Calculated properties

Q: What does WC give for B2 LaIn?
A: The density of states within about 0.2 eV of the Fermi level is 0.596 states/eV per atom, the mean Fermi velocity is 3.305 10⁵ m/s, the shear modulus (Hill average) is 20.66 GPa, the Young's modulus (Hill average) is 55.10 GPa, the elastic constant C11 is 65.09 GPa and the elastic constant C12 is 50.07 GPa.